DFT results

* Pd₃Mg (Pmmn): DFT-PBEsol density of states within about 0.2 eV of the Fermi energy 0.767 states/eV per atom
* InIr₄Ca₂Ge₃ (P4̄m2): r²SCAN+D3(BJ) density of states within about 0.2 eV of the Fermi energy 0.410 states/eV per atom